normal spinel copper(II) gallate by PET-OMat-S (machine-learned potential) -> atomic volume 11 Å³ per atom
LaRh2Zn3 in P6/mmm by r2SCAN -> atomic volume 17 Å³ per atom
SrLaGa2 in Amm2 by optB88-vdW (remark: doubtful: it includes the strain energy of another functional's geometry) -> formation energy -0.5 eV/atom
IrRuGe4 in P4/mmm by PBEsol+DMFT -> long-time d-shell moment in the paramagnet (maximum over sites) 0.117 μB, max. d-shell μ_inst 1.417 μB, quasiparticle mass renormalisation 1.057
Pt3RhCu2Al6 in I4mm by r2SCAN -> density ρ 9.824 g cm⁻³, average distance from each atom to its closest neighbor 2.591 Å, lattice parameter a 4.335 Å, lattice parameter c 17.58 Å, average bond length from Rh to its 8 closest atoms 2.615 Å, average bond length from Pt to its 8 closest atoms 2.631 Å
Rb3AgI2 in Immm by HSE03 -> lowest q = 0 optical phonon frequency ν_opt (minus sign if imaginary) 33.02 cm^-1
CoCu2In2 in P3m1, external pressure of 8 GPa by HSE12s (remark: doubtful: the run may have ended in a false, metastable or unconverged electronic or spin state) -> density of states within about 0.2 eV of the Fermi energy 0.353 states/eV per atom, spin polarisation in the vicinity of the Fermi level -48.83 %, maximum spin magnetic moment on a single atom 2.428 μB
PtAu4 in I4/m, +1.5% (100) biaxial strain by PBEsol -> lowest q = 0 optical phonon frequency ν_opt (minus sign if imaginary) 82.11 cm^-1
ordered ZnS0.4Se0.6 in R3m by PET-OMat-S+D3(BJ) (machine-learned potential) -> formation energy -0.7 eV/atom
AlGa3Se2S2 in Pm by PET-OMat-S+D3(BJ) (machine-learned potential) -> formation energy -0.7 eV/atom
CaTiAu2Ge in I-4m2 by revTPSS -> density of states within about 0.2 eV of the Fermi energy 0.556 states/eV per atom
BaCa2As2 in P-3m1, with the lattice vectors of BaCa2P2 by revM11 -> computed E_gap 6.5 eV
YScB4 in P6/mmm by HSE06 -> lowest q = 0 optical phonon frequency ν_opt (minus sign if imaginary) 219.8 cm^-1
YInSe3 in R3m by MACE-MPA-0+D3(BJ) (machine-learned potential) -> formation energy -1.2 eV/atom
SiBr2Cl in C2/m by rVV10 -> lowest q = 0 optical phonon frequency ν_opt (minus sign if imaginary) 22.32 cm^-1
Ag2ZnGeS2Te2 in Fmm2 by PBEsol -> lowest q = 0 optical phonon frequency ν_opt (minus sign if imaginary) 24.06 cm^-1